Computed values

crystal	space group	functional	theoretical minimum vertical band gap [eV]
B₂NP	P3m1, no. 156	PBEsol	0.885